Mg2Cr3VO8 [R-3m], temperature: 600 by Boltzmann equation in r2SCAN+U (remark: without scattering by spins) → average κ_lat (r2SCAN+U, 600 K) 16.7 W/(m·K), lowest directional κL at 600 K (r2SCAN+U, phonon BTE) 15.38 W/(m·K), r2SCAN+U Boltzmann-transport phonon thermal conductivity anisotropy factor (highest/lowest direction) at T = 600 K 1.13